DFT results

aluminum nitride, Ca–Hf defect pair (Ca_Al–Hf_Al), charge -1, spin 1/2, about C1 symmetry, nucleus: Al with 4 N at 1.89 to 1.92 Å, 2.99 Å from the atom with the most spin; PBEsol on HSE06 geometries (remark: the isotropic part lacks core polarization); ²⁷Al isotropic hyperfine coupling constant 27.4 MHz; ²⁷Al dipolar hyperfine coupling b (A∥ = a_iso + 2b) 6.32 MHz